WS2 (2H polytype, P63/mmc) containing 3.7×10²⁰ P atoms per cm³ on 1% of its S lattice sites, bulk layered compound, periodic impurities in the neutral charge state, lattice vectors from r2SCAN+rVV10 before doping, SOC off by TASK on r²SCAN+rVV10 geometries (remark: not checked against measurements) → number of valence-band holes per acceptor 1
Mo(110) (clean surface), F atom (in F4Mo; bonded to Mo) of reacted MoF6 (split into F4Mo (on Mo) and 2 × F (on Mo)), areal coverage of 0.89 per square nanometer by PBEsol ΔSCF on r²SCAN+rVV10 geometries (remark: its lab check passed, but had no case like this; other products may be lower) → Fermi-referenced F 1s XPS binding energy calibrated to a single measured peak 683.91 eV
slab model of the orthorhombic Pca21 Hf0.5Zr0.5O2 (101) surface (free-standing, 7 cation layers), polar axis: c, ordering: alternate Hf and Zr planes, adsorbates: none by r²SCAN+rVV10 (remark: not checked against measurements; includes the effect of the field from its faces' net charge) → half the slab's total excess 2D stress along the 5.04 Å lattice vector (tensile positive) -3.05 N/m, half the slab's total excess 2D stress perpendicular to the 5.04 Å lattice vector (tensile positive) 1.99 N/m, excess shear stress per face along the 5.04 Å cell edge (absolute value) 0.03 N/m
clean TiN(100), reaction C4H12NSi* + H2 → C4H13NSi + H* at a full inhibitor layer of bis(dimethylamino)dimethylsilane (bound by SiMe2(NMe2)2 → SiC4H12N* + C2H6N*; 1.1 per nm²), supercell area 1.78 nm², p_gas = 10 Pa by transition-state theory on r²SCAN+rVV10 (remark: this method missed its lab check on layers' densities and losses; its electronic state is in doubt; other bonds change too) → Arrhenius activation energy referenced to the adsorbed state at 250 °C 2.39 eV, log₁₀ of the Arrhenius prefactor for the surface reaction starting from the adsorbed state, in s⁻¹, at 250 °C 13.2, log10(k/s⁻¹) from the adsorbed state at 250 °C -9.9, log10 of the backward rate constant (s⁻¹) at 250 °C -1.9, Arrhenius activation energy of the gaseous product's desorption step, 250 °C 1.15 eV, log10 of the prefactor of desorption of the gaseous product in s⁻¹ at 250 °C 18.9
wurtzite GaN (P63mc), Tc on Ga's site, net spin 2 μB at charge +2 and 1 μB at charge +1 by HISS (remark: this method missed its lab check) → E(2+/+) - E_VBM 1.68 eV, E_CBM - E(2+/+) 2.38 eV
(101)-oriented alpha-cristobalite SiO2 with 4.9 Q3 Si-OH surface sites per nm², band of the wag of SiH2 bonded to two O (mixed with the Si-O stretch of OH bonded to Si; one mode per cell) at the reacting site after the step O-SiH3* + H2O → O-SiH2(OH)* + H2 (earlier: SiH3(NiPr2) binds at O-H and loses NiPr2 as HNiPr2), supercell cross-section 1.6 nm² by PBEsol (remark: not checked against measurements; the product may have lower forms) → infrared intensity I_⊥ (per cell, field perpendicular to the surface plane) 15 km/mol
helium–strontium neutral-atom pair in isolation, lowest state found, referenced to the free atoms by scalar-relativistic r²SCAN (remark: not checked against measurements) → interaction energy ΔE_int at 2.2 Å 0.611 eV, interaction energy ΔE_int at 2.4 Å 0.436 eV, interaction energy ΔE_int at 2.6 Å 0.329 eV, interaction energy ΔE_int at 2.8 Å 0.252 eV, interaction energy ΔE_int at 3 Å 0.193 eV, interaction energy ΔE_int at 3.25 Å 0.136 eV
CFC(O)O(a) → CC(O)O(a) + F(a) on the Ru(0001) facet by RPBE//rev-vdW-DF2 (remark: not checked against measurements) → reaction energy with each species adsorbed separately -0.92 eV
β-gallium(III) oxide, hydrogen–nitrogen complex (H(i)–N(O)), lowest formation energy configuration for each q by HSE06 (remark: the pair may not be bound; a charge isn't stable at this strain; not checked against measurements) → defect level E(+2/0) − E_v, (001) biaxial strain of -2% 0.965 eV
Si-terminated TiSi(210) slab with SiCH3 adsorbed (bulk axes b < c < a) by rev-vdW-DF2 → q_ads (Bader) -0.31 e, Δφ on adsorption at 0.97 nm² per adsorbate -0.39 eV, top harmonic vibrational frequency of the adsorbed species 3023 cm-1
amorphous In-Zn oxide (In:Zn = 1:1), O atom (bonded to 3 In and 1 Zn; 3.30 Å from the defect) at an O vacancy (charge 0; the missing O was bonded to 2 In and 2 Zn; nearest metals Zn at 1.6 Å, In at 2.0 Å, Zn at 2.1 Å, In at 2.3 Å and Zn at 3.4 Å) by LAK on r²SCAN geometries (remark: such values missed their lab check; a learned potential made the glass; it may ionize in a larger cell) → C_Q (e²qQ/h) of ¹⁷O -1.71 MHz
O2 group replacing one Se atom in a suspended 1T-SnSe2 monolayer by rev-vdW-DF2 (remark: a lower bound, as the guest's own compounds aren't counted; not checked against measurements) → formation energy in charge state 0, Sn-rich conditions, with O in equilibrium with O2 gas -3.03 eV, formation energy in charge state 0, Se-rich conditions, with O in equilibrium with O2 gas -2.62 eV
the aqueous cleavage of the Si-O bond of Si(OH)3-OH by two HF, 3 further explicit waters, etchant at 1 mol/L, its parts already together, an alternative to the lowest path found, associative path by ωB97M-V/SMD//B3LYP-D4 (remark: this method missed its lab check) → maximum Gibbs energy rise from the reactants or any minimum to a later transition state at 25 °C 60.6 kJ/mol
dissociative attachment process e + ScCl2Br → Cl + ScClBr⁻ in the gas phase by PBE0-D3(BJ)//ωB97X-D3(BJ) (remark: not checked against measurements) → 0 K thermochemical limit for the reaction 3.63 eV
bare α-Al2O3(0001), C atom (in CH3; bonded to 3 H, and to Al of the surface) of reacted AlHMe2 (split into CH3Al (on O), H (on Al) and CH3 (on Al)), coverage 0.73 per nm² by PBEsol ΔSCF on r²SCAN+rVV10 geometries (remark: its lab check passed, but had no case like this; other products may be lower) → C 1s core-level binding energy (CLBE, from the surface's pre-adsorption vacuum level, aligned to one measured peak) 287.80 eV
the reaction CH3N(CH2)CH3* + O* → CH3N(CH)CH3* + OH* on W(110) by optB88-vdW//rev-vdW-DF2 (remark: the same calculation in rev-vdW-DF2 missed its lab check) → activation barrier from reactants adsorbed at infinite separation 1.44 eV
amorphous Si3N4 with 4.3 NH2 and 4.3 NH per 100 Å² of surface, reaction Ru(tmm)(CO)3 → Ru(tmm)(CO)2* + CO (Ru(tmm)(CO)3 = tricarbonyl(trimethylenemethane)ruthenium) at a full inhibitor layer of hexafluoroacetylacetone (enol) (bound by Hhfac + NH2* → C5HO2F6* + NH3; 1.7 per nm²), less one molecule per cell,, simulation cell cross-section 1.16 nm² by ωB97M-V//r²SCAN+rVV10 (remark: not checked against measurements; an unconfirmed saddle; its edge-sharing tetrahedra may be unusually reactive; one patch of a glass that a learned potential made; the slab has a lower form) → E_TS relative to the separated reactants 0.99 eV, E_TS − E_IS, with the adsorbed state as initial state (IS) 1.82 eV, TS energy on the inhibited surface relative to that on the uninhibited surface, each at its best site 0.14 eV
amorphous ternary oxide containing indium and gallium in a mole ratio of 2 to 1, O atom (bonded to 2 In and 1 Ga; 3.45 Å from the defect) at an O vacancy holding one H (charge +1; as H on metal; the missing O was bonded to 3 In and 1 Ga; nearest metals In at 2.1 Å, Ga at 2.1 Å, In at 2.4 Å, In at 2.6 Å and In at 3.3 Å) by r²SCAN (remark: not checked against measurements; a learned potential made the glass; without the cell's charged background, about 0.2 eV higher per unit of positive charge; with the core hole its sign may differ) → initial-state chemical shift of the O 1s binding energy from its mean in the defect-free film -0.26 eV, initial-state chemical shift of the O 1s XPS binding energy from the same atom's defect-free value -0.14 eV
*CH3NCH2 → *CH2NCH2 + *H on NiSi2(111) (Si-terminated) by harmonic transition-state theory on RPBE//rev-vdW-DF2 → log10(k_1/s⁻¹), forward step, T = 200 °C 4.0, log10(k_1/s⁻¹), forward step, T = 300 °C 5.4, log10(k_1/s⁻¹), forward step, T = 400 °C 6.4, lg(k_rev/s⁻¹) at 300 °C, site-normalised, unit coverages 9.3, log10 of the reactive sticking coefficient at 300 °C -7.5
first transition state in the aqueous cleavage of the Ge-O bond of Ge(OH)2F-OSiH3 (a cluster model of SiGe's oxide) by H3PO4, 3 further explicit waters, etchant at 1 mol/L, associative path; at this point: Ge-O forms by B3LYP-D4/C-PCM → distance between the central Ge and the leaving O 1.764 Å, magnitude of the imaginary frequency ν‡ 52 cm-1, Ge-O distance (forming bond) 2.634 Å, entering group–reaction centre–leaving group angle 80 degrees
the gas-phase reaction GeBr4 + HF → GeFBr3 + HBr by PBE0-D3(BJ) → absolute wavenumber of the transition state's imaginary normal mode 322 cm-1, d_TS(F-H), breaking bond 1.100 Å, d_TS(Ge-Br), breaking bond 2.758 Å, r‡(Br···H), forming 1.729 Å, r‡(Ge···F), forming 1.964 Å
bare Cu(111), inhibitor layer of FC6H4NH2 (bound by FC6H4NH2 → C6H5NF* + ½ H2), 1.48 nm² cell by optB88-vdW//r²SCAN+rVV10 (remark: r2SCAN+rVV10 missed its lab check on layers' densities and losses; the full layer is unfavourable at 200 °C and 100 Pa) → saturated surface coverage, with filling stopped when sites run out or the energy gain per further molecule is more than 0.5 eV below that of the first 5.4 molecules per nm²
BN (F-43m), Zn on B's site, charge +1, 2 unpaired electrons, no free-carrier scattering, 1e20 defects/cm³ by r²SCAN + T-matrix and Boltzmann transport (remark: this method missed its lab check on dopants that give free carriers; the defect's scattering is probably a little low; leaves out scattering by the defect's spin or reorientation; rough, as its spin state depends on the k-points; sensitive to a small gap between the defect's levels) → relative decrease in lattice thermal conductivity κ_L at 300 K 63 %, increase in inverse thermal conductivity at 300 K 2.1 m K/kW
Zn-site-doped ZnO (P63mc, [La]/([La]+[Zn]) = 2.78%, N_La = 1.2×10²¹ cm⁻³), periodically doped with neutral impurities, r2SCAN cell parameters from before doping, excluding SOC by LAK on r²SCAN geometries (remark: not checked against measurements) → E_V(doped) − E_V(undoped) with the host cores aligned -0.006 eV, unfolded weight at the valence band edge E_v 89 %, La contribution to the valence band maximum 0.1 %, change in CBM energy due to doping, with the host atom cores as reference 0.065 eV, retained spectral weight at the conduction band minimum (CBM) 94 %, La contribution to the conduction band minimum 1.1 %
amorphous In-Ga-Zn oxide (In:Ga:Zn = 3:1:1), Ga atom (bonded to 5 O; 2.72 Å from the defect) at interstitial H (charge +1; as a hydroxyl; nearest metals In at 2.6 Å, Zn at 2.7 Å, In at 2.7 Å, Ga at 2.7 Å and In at 2.8 Å) by r²SCAN (remark: not checked against measurements; a learned potential made the glass; without the cell's charged background, about 0.2 eV higher per unit of positive charge; with the core hole its sign may differ) → initial-state chemical shift of the Ga 1s binding energy from its mean in the defect-free film -0.09 eV, initial-state chemical shift of the Ga 1s XPS binding energy from the same atom's defect-free value 0.10 eV
ligand-elimination step RhCl* + H* → Rh* + HCl* on Rh(111) by rev-vdW-DF2 (remark: this method puts whole depositions too far uphill) → reaction energy with each species adsorbed separately 1.51 eV
decomposition of adsorbed SiH3N(C(CH3)(NCH(CH3)2))(CH(CH3)2) to adsorbed SiH2N(C(CH3)(NCH(CH3)2))(CH(CH3)2) and an adsorbed hydrogen atom on the Co/Si-terminated (100) surface of CoSi by rev-vdW-DF2 (remark: this method missed its lab check; it probably has a faster way to split) → forward activation barrier from the adsorbed reactant 0.53 eV, transition-state energy relative to the gas-phase reactant -2.01 eV
Ge (germanium), substitutional silver impurity (Ag(Ge)), N↑ − N↓ equivalent to 1 μB at q = 0 and 2 μB at q = -1 by r²SCAN (remark: the spin is unsure; depends on the cell's size; such values missed their lab check) → PL band width W(0 K) for electron capture by the 0 state 0.05 eV
WSi2 (tungsten disilicide) (I4/mmm), isolated 1.82 nm thick (110) slab, 8-layer slab at 300 K, current in the [1-1-1] direction, from site projections within atomic spheres by r²SCAN → relative contribution of atomic layer 1 from the top (tungsten and silicon) to the ballistic conductance 28.1 %, relative contribution of atomic layer 2 from the top (tungsten and silicon) to the ballistic conductance 8.8 %, relative contribution of atomic layer 3 from the top (tungsten and silicon) to the ballistic conductance 7.0 %, relative contribution of atomic layer 4 from the top (tungsten and silicon) to the ballistic conductance 6.1 %
In-Ga-Zn oxide (amorphous, 4:1:1 metal atomic ratio), O atom (bonded to 4 In at 2.13 to 2.37 Å), defect-free quenched configuration #2 by LAK on r²SCAN geometries (remark: such values missed their lab check; a learned potential made the glass) → C_Q (e²qQ/h) of ¹⁷O -2.47 MHz
reaction CoCp(CO)2* → Co(cyclo[CCHCHCHCH])(CO)2* + H* on Si-terminated CoSi2(111) precovered with 1.3 Co(Cp) per nm², cell cross-section 1.49 nm^2 by harmonic transition-state theory on rev-vdW-DF2 (remark: this method missed its lab check on clean surfaces' barriers) → lg(k_rev/s⁻¹) at 300 °C, site-normalised, unit coverages 6.5, log10(s_r) at 300 °C, with s_r the reactive sticking coefficient without blocking by the layer -0.7
perovskite phase of PbTiO3, (001) film at +3% biaxial strain, space group Pmc21, pseudocubic axes a ≤ b, single domain at 0 K and fixed strain by PBEsol (remark: the same calculation in r2SCAN+rVV10 missed its lab check; functionals give different space groups; the cell is polar, so this may be a frozen ferroelectric's response) → lowest principal static dielectric constant 28.7, intermediate principal value of the static permittivity tensor 84.3, highest principal value of the static permittivity tensor 112